DFT results

Formula; Space group; System; Theory; Remark; Result; experiment
Zn₂Sn₂SbP₃(311̄) surface; C2, #5; -; r²SCAN; may be polar; surface energy γ 0.7 J m⁻²; -
NdNiSi₃; Cmmm, #65; -; r²SCAN; -; "shear modulus μ 90.1 GPa; Young's modulus (Y) 217 GPa"; -
GaP; -; temperature: 300, grain: 1; Boltzmann equation in r²SCAN; -; "isotropic average of the lattice thermal conductivity tensor at 300 K (Boltzmann transport, r2SCAN meta-GGA) 101.93 W m⁻¹ K⁻¹; smallest principal value of the lattice thermal conductivity tensor at 300 K from the Boltzmann transport equation with r²SCAN 101.93 W m⁻¹ K⁻¹; κL anisotropy (max/min) at 300 K from the r²SCAN phonon BTE 1.00; mean phonon Γ/ω at 300 K (r2SCAN BTE) 0.59 %; Wigner coherence term as a fraction of the total lattice thermal conductivity at 300 K (r2SCAN, Boltzmann transport) 0.40 %; r2SCAN-BTE mean phonon thermal conductivity κph at 300 K with 1 nm grains 0.770 W m⁻¹ K⁻¹"; thermal conductivity = 75.2 W/(m K) (300 K)
KSnO₂; P2₁/c, #14; -; r²SCAN+rVV10; -; "energy separation to the next conduction band at the CBM 0.39 eV; minimum VB1–VB2 splitting over states near the VBM 0.00 eV; mh* along the lightest direction 1.53 m_0; hole effective mass in the heaviest direction 9.27 m_0; absolute VBM offset between spin channels 0.00 eV; energy separation to the next band at the valence band maximum 0.10 eV"; -
Sc₃ZrN₄; Pm3̄m, #221; -; r²SCAN; -; "shear modulus μ 177 GPa; Young's modulus (Y) 423 GPa"; -
InO; Pm3̄m, #221; -; r²SCAN; -; "spin polarization of the current (negative for minority spin) 0.00 %; minimum directional plasma frequency 5.99 eV; largest principal plasma frequency 5.99 eV; ρλ product 7.3 10⁻¹⁶ Ω m²; best-axis resistivity scaling figure of merit ρ0 × λ 7.3 10⁻¹⁶ Ω m²; resistivity × electron MFP, worst axis 7.3 10⁻¹⁶ Ω m²"; -
Al₁₀Si₂O₁₉; Pm, #6; -; r²SCAN; -; "κL along a at 300 K (BTE, r2SCAN) 8.08 W m⁻¹ K⁻¹; κL along b at 300 K (r2SCAN, phonon BTE) 35.48 W m⁻¹ K⁻¹; lattice thermal conductivity κL in the c direction at 300 K from the phonon BTE with the r2SCAN functional 7.06 W m⁻¹ K⁻¹; cutoff MFP giving half of the total lattice thermal conductivity at 300 K by the BTE with the r2SCAN meta-GGA 29.4 nm; r2SCAN-BTE orientationally averaged lattice thermal conductivity at 300 K in the isotopically pure limit 16.91 W m⁻¹ K⁻¹; four-phonon (4ph) share of scattering among the phonons responsible for heat transport at 300 K from the Peierls–Boltzmann equation in r2SCAN 7.4 %"; -
27R-SiC; -; -; r²SCAN; -; "κL along a at 300 K (BTE, r2SCAN) 398.86 W m⁻¹ K⁻¹; κL along b at 300 K (r2SCAN, phonon BTE) 398.86 W m⁻¹ K⁻¹; lattice thermal conductivity κL in the c direction at 300 K from the phonon BTE with the r2SCAN functional 302.85 W m⁻¹ K⁻¹; cutoff MFP giving half of the total lattice thermal conductivity at 300 K by the BTE with the r2SCAN meta-GGA 658.3 nm; r2SCAN-BTE orientationally averaged lattice thermal conductivity at 300 K in the isotopically pure limit 413.94 W m⁻¹ K⁻¹; four-phonon (4ph) share of scattering among the phonons responsible for heat transport at 300 K from the Peierls–Boltzmann equation in r2SCAN 1.0 %"; SiC (6H, P63mc): thermal conductivity = 4.9 W/(cm K) (single crystal, in the basal plane, 300 K, n-type, N impurity 1e17 per cm3, longitudinal heat flow), thermal conductivity = 273 W/(m K) (single crystal, along c, 300 K, semi-insulating)
Na₂PdS₂; Cmc2₁, #36; -; r²SCAN+rVV10; -; "shear modulus μ 19 GPa; Young's modulus (Y) 50 GPa"; -
BeCdSi₂P₄; I4̄, #82; -; r²SCAN+rVV10; -; total magnetic moment per atom 0.0 Bohr magnetons per atom; -
Zn₄TeSe₃; P4̄3m, #215; -; G0W0 with spin-orbit coupling; -; computed bandgap energy 2.2 eV; -
AuSe₂; P2₁/m, #11; -; Boltzmann equation in the hybrid HSE06+D3; without scattering by electrons; "ratio of maximum to minimum directional lattice thermal conductivity at 300 K from the Boltzmann transport equation with HSE06 2.68; HSE06-BTE phonon thermal conductivity at 300 K, minimised over all directions 1.33 W m⁻¹ K⁻¹; directionally averaged HSE06 κL at 300 K 2.4 W m⁻¹ K⁻¹"; -